formula & space group & method & remark & DOS near EF (about ±0.2 eV) [states/eV per atom] \\
\hline
tetragonal BaMo2As2 & I4/mmm & LDA & - & 0.696 \\
NaCl-type lanthanum arsenide & - & RPBE & doubtful & 0.067 \\